[DFT (PBEsol)] Cd6SSe5 (#65): density of states within about 0.4 eV of the Fermi level = 0.326 states/eV per atom
[HSE06 hybrid DFT] IrPt5Pd4Si5 (C2), close pair: density of states within about 0.4 eV of the Fermi level = 0.253 states/eV per atom
[HSE06 hybrid DFT] Au8Ga3Sn2 (#12), Zn(Ga) (8-fold site), site fraction 1/6: density of states within about 0.4 eV of the Fermi level = 0.266 states/eV per atom
[r2SCAN meta-GGA] ZrPd12Bi3 (P4/mmm) (remark: doubtful: the average over energy may be far from the value at the Fermi level itself, and can even change the other way): density of states within about 0.4 eV of the Fermi level = 0.499 states/eV per atom
[r2SCAN meta-GGA] Ti4NbAl5 (#8), neutral Nb(i), supercell of 30 atoms (remark: doubtful: a label or description may not fit the structure that was computed): density of states within about 0.4 eV of the Fermi level = 0.697 states/eV per atom
[DFT (PBEsol)] Ca5Pd2 (#2): density of states within about 0.4 eV of the Fermi level = 0.595 states/eV per atom
[HISS] Pd3Bi2S2 (#199): density of states within about 0.4 eV of the Fermi level = 0.188 states/eV per atom
[DFT (PBEsol)] UCoAs2 (#129), La(U), site fraction 1/8 (remark: doubtful): density of states within about 0.4 eV of the Fermi level = 1.488 states/eV per atom, spin polarisation near the Fermi level = 42.98 %, net spin moment of the cell = 14.12 μB, largest spin moment on one atom = 1.341 μB
[SCAN] Zr3Ge2 (#127): density of states within about 0.4 eV of the Fermi level = 0.694 states/eV per atom
[HSE06 hybrid DFT] TaIr (#51), (001) facet, 9.6-Å-thick slab: density of states within about 0.4 eV of the Fermi level = 0.618 states/eV per atom
[OFR2] Mo12PtGe3 (#47), Sn(Ge) (site 2 of 2), site fraction 1/6: density of states within about 0.4 eV of the Fermi level = 0.544 states/eV per atom
[r2SCAN meta-GGA] HfZr2N (#71), neutral V(Hf), supercell of 36 atoms: density of states within about 0.4 eV of the Fermi level = 0.621 states/eV per atom
[DFT-LDA] TiV3C2Ge2 (#156): density of states within about 0.4 eV of the Fermi level = 0.615 states/eV per atom
[DFT (PBEsol)] Au2Ag2In (R3m), neutral Au vacancy (next to 9 Au and 3 In), 35-atom cell: density of states within about 0.4 eV of the Fermi level = 0.326 states/eV per atom
[DFT (PBEsol)] Ta8Pt (#139), neutral H(i), supercell of 27 atoms: density of states within about 0.4 eV of the Fermi level = 0.747 states/eV per atom
[DFT (PBEsol)] Ba2InGa7 (#115), neutral V(Ga) (site 4 of 5), supercell of 30 atoms: density of states within about 0.4 eV of the Fermi level = 0.320 states/eV per atom
[HSEsol] Mg2ZrPt3 (#123): density of states within about 0.4 eV of the Fermi level = 0.394 states/eV per atom
[HSE06 hybrid DFT] Ti3B2 (#127), Zr(Ti) (12-fold site), site fraction 1/18: density of states within about 0.4 eV of the Fermi level = 0.708 states/eV per atom
[HISS] MgMnIn4S8 (#160), Sn(In) (4-fold site), site fraction 1/8 (remark: not the ground state): density of states within about 0.4 eV of the Fermi level = 0.051 states/eV per atom, spin polarisation near the Fermi level = -19.31 %, net spin moment of the cell = 9.528 μB, largest spin moment on one atom = 4.614 μB
[optB88-vdW] RhCu5Al6 (#65): density of states within about 0.4 eV of the Fermi level = 0.186 states/eV per atom
[HISS] Ti2Te3 (#148), neutral V(Ti) (6-fold site), supercell of 30 atoms: density of states within about 0.4 eV of the Fermi level = 0.353 states/eV per atom
[HSE06 hybrid DFT] MgZr3N (Pm-3m): density of states within about 0.4 eV of the Fermi level = 0.399 states/eV per atom
[rev-vdW-DF2] Sc6Si2Te3Se (#2): density of states within about 0.4 eV of the Fermi level = 0.389 states/eV per atom
[r²SCAN+rVV10] Pt2Si3 (#194), Ni(Si) (4-fold site), site fraction 1/18: density of states within about 0.4 eV of the Fermi level = 0.287 states/eV per atom